Calculated properties

When orthorhombic Co4Ni (010) (Immm, #71) (3.5 Å film) is calculated with HSE12s (remark: doubtful: the cells may be in different spin or electronic states, so their differences needn't come from the stated change), the WF is 3.8 eV.
When neutral interstitial Mg in monoclinic AuKMgSe2 (P2/c, #13) (30-atom cell) is calculated with optPBE-vdW, the theoretical widest band gap in the vicinity of the Fermi level is 1.668 eV and the theoretical energy separation between the highest filled and lowest empty states is 1.668 eV.
When rhombohedral ordered Mg0.5Cd0.5S0.5Te0.5 (11-20) (R3m, #160) (10.8 Å film) is calculated with AM05, the electron affinity (EA) is 3.5 eV.
When tetragonal Ag2CuS4Si (I-4, #82) is calculated with HSE06 (remark: doubtful: the average over energy may be far from the value at the Fermi level itself, and can even change the other way), the average DOS within approximately ±0.4 eV of the Fermi level is 0.508 states/eV per atom.